Simulation summary

Within r2SCAN meta-GGA, Au$_{3}$N$_{6}$Ti$_{8}$ in R-3m is found to have a density ρ of 8.78 g cm⁻³, a cohesive energy of 5.99 eV atom⁻¹ and a total density of states (TDOS) at E$_{F}$ of 0.46 per eV per atom.
Ba$_{9}$Bi$_{2}$Te$_{6}$ in Cmcm was studied in r2SCAN+rVV10, where its density ρ equals 5.21 g cm⁻³, its formation energy ΔE$_{cp}$ relative to the most competing phases equals 65 meV per atom and its cohesive energy equals 4.14 eV atom⁻¹.